Formula & Space group & Method & Result \\
\hline
orthorhombic LaZn$_4$ intermetallic & Cmcm & r2SCAN with the coupling to phonons & r2SCAN electronic specific heat coefficient γ, including any spin-orbit correction 9.08 mJ/(mol K²) \\
cubic aluminum hafnium nitride AlHf$_3$N$_4$ & Pm$\bar{3}$m & r²SCAN & formation energy from the elements -1.55 eV/atom \\
rhombohedral barium yttrium oxide Ba$_3$Y$_4$O$_9$ & R3 & HSE & magnetic moment per atom 0.00 Bohr magnetons per atom \\
rhombohedral palladium selenide Pd$_3$Se$_2$ & R32 & r²SCAN & ρ$_{calc}$ 8.38 g cm⁻³; formation energy ΔE$_{cp}$ relative to the most competing phases 17 meV atom⁻¹; atomisation energy per atom 3.78 eV/atom; DOS(E$_F$) 0.37 per eV per atom \\